Calculated properties

[AM05] BaCuO2 (barium cuprate) (space group Cmmm, No. 65): density of states within about 0.4 eV of the Fermi level = 0.350 states/eV per atom
[DFT (LDA)] ScYAlN3 (space group P-3m1), on the lattice of ScInAlN3: density of states within about 0.4 eV of the Fermi level = 0.029 states/eV per atom
[PBEsol+SOC] Sn3Si3Ge2 (space group Cm, No. 8): density of states within about 0.4 eV of the Fermi level = 0.090 states/eV per atom
[HSE03] Sc6TaO12 (space group R-3) (remark: doubtful: the average over energy may be far from the value at the Fermi level itself, and can even change the other way): density of states within about 0.4 eV of the Fermi level = 0.494 states/eV per atom
[DFT-HSE06] YRhNi2 (space group C2/m, No. 12) (remark: doubtful: it relaxed to a cell whose proportions differ from the given one's by over 8%): density of states within about 0.4 eV of the Fermi level = 0.232 states/eV per atom, spin polarisation near the Fermi level = -20.56 %, largest spin moment on one atom = 0.800 μB
[DFT-HSE06] W10CuAg (space group Immm, No. 71): density of states within about 0.4 eV of the Fermi level = 0.560 states/eV per atom, energy of mixing from W5Ag and W5Cu in the Cmmm structure = -0.291 meV/atom
[SCAN] BaY3Al8 (space group P3m1): density of states within about 0.4 eV of the Fermi level = 0.512 states/eV per atom
[r2SCAN+rVV10] Ba2LiMgAu4Zn4 (space group C2/m, No. 12): density of states within about 0.4 eV of the Fermi level = 0.427 states/eV per atom
[DFT (LDA)] Ti2CB (space group P-3m1, No. 164): density of states within about 0.4 eV of the Fermi level = 0.362 states/eV per atom
[DFT-r2SCAN] NbV3Pt6Zn2 (space group I4mm, No. 107): density of states within about 0.4 eV of the Fermi level = 0.595 states/eV per atom, highest zone-centre vibration of the computed cell = 291.9 cm⁻¹, energy of mixing from V2Pt3Zn and Nb2Pt3Zn in the P4/mmm structure = 5.797 meV/atom
[DFT-r2SCAN] ZrTe3 (zirconium tritelluride) (space group P21/m, No. 11): density of states within about 0.4 eV of the Fermi level = 0.281 states/eV per atom
[DFT-PBEsol] In4Co4BiSb3 (space group P-43m), +2% uniaxial strain along [110]: density of states within about 0.4 eV of the Fermi level = 0.754 states/eV per atom, energy relative to the unstrained cell = 2.487 meV/atom, uniaxial stress, positive in tension = 2.055 GPa